Li₃ScTa₂Ir₃Ga₂As [Imm2, no. 44] by DFT-HSE06 -> theoretical Eg (direct) 1.86 eV, theoretical band gap in the presence of spin-orbit coupling 1.58 eV, crystallographic density Dx 11.64 g/cm^3, formation energy ΔEcp relative to the most competing phases 95 meV/atom